First-principles data

| Crystal | Symmetry | Theory | Conduction-band effective mass [m_0] |
|---|---|---|---|
| Na4GeO3 | Cc | r²SCAN | 1.60 |
| layered perovskite Rb2NiF4 | - | r²SCAN+U | 5.50 |
| RbPoO2(OH) | P-1 | r²SCAN | 0.96 |
| Pt2ZrO6 | P-31m | r²SCAN | 1.00 |
| K6PbF8 | R-3 | r²SCAN | 1.60 |
| Li2SrPaCl8 | Cmmm | r²SCAN+rVV10 | 10.00 |
| K2CaP4O12 | I-4 | r²SCAN | 0.55 |
| BaMnAlF7 | C2/c | r²SCAN+U | 0.57 |